Computed values

* amorphous InGaZnO4 quenched at 3 K/ps, O atom (bonded to 2 In, 1 Ga and 1 Zn; 3.24 Å from the defect) at an O vacancy holding one H (charge +1; as H on metal; the missing O was bonded to 3 In; nearest metals In at 1.9 Å, In at 2.2 Å, In at 2.3 Å, Ga at 2.9 Å and Ga at 3.5 Å): r²SCAN (remark: not checked against measurements; a learned potential made the glass; without the cell's charged background, about 0.2 eV higher per unit of positive charge; with the core hole its sign may differ) initial-state O 1s binding-energy shift (relative to its element's mean in the defect-free film) 0.21 eV, initial-state O 1s binding-energy shift (relative to the same atom without the defect) 0.03 eV